Compound, Symmetry, System, Theory, Remark, Result, experiment
CsCl-type iron monoaluminide, -, -, RPA@PBEsol, doubtful: it includes the strain energy of another functional's geometry, enthalpy of formation -0.26 eV per atom, "formation enthalpy -50 kJ/mol, or -0.26 eV/atom (B2)"
BiLi₂NaI₆, R3, -, r2SCAN meta-GGA, without LO-TO splitting, maximum zone-center phonon frequency (no LO-TO splitting) 202 cm-1, -
Ni₈CoFeMn₂, Fmmm, -, MACE-MPA-0 (machine-learned potential), not the ground state, volume per atom 11.4 Å³/atom, -
methane, C2/c, under 6 GPa pressure, HISS, -, theoretical lowest direct band-gap energy E_dir 10.75 eV, -
tantalum disilicide, Cmcm, -, HSE06 hybrid DFT, -, wavenumber of the lowest-lying optical phonon at the Brillouin zone centre (negative if imaginary) 71.86 cm-1, -
AuSbS₂, Pm, -, rev-vdW-DF2, -, enthalpy of formation -0.03 eV per atom, -
WSeTe, Pm, -, HSE06+D3(BJ), -, theoretical lowest direct band-gap energy E_dir 1.623 eV, -
NiCo₂Ru₂, P2/m, "biaxial ε_∥ = -1%, (001) plane", r2SCAN meta-GGA, -, wavenumber of the lowest-lying optical phonon at the Brillouin zone centre (negative if imaginary) 83.48 cm-1, -
Ag₄Rh, I4/m, -, HISS, -, N(E) within ~0.2 eV of E_F 0.262 states/eV per atom, -
tetragonal copper nitroprusside (CuFeC₅N₆O), -, "biaxial ε_∥ = -2.4%, (001) plane", r2SCAN meta-GGA, without LO-TO splitting, maximum zone-center phonon frequency (no LO-TO splitting) 2334 cm-1, -
AgRhMo₆, Pm-3, -, PET-OMat-S (machine-learned potential), -, enthalpy of formation 0.19 eV per atom, -
CdBeGe₂As₄, I-4, -2% [001] uniaxial strain, HSE06 hybrid DFT, -, volume per atom 22.3 Å³/atom, -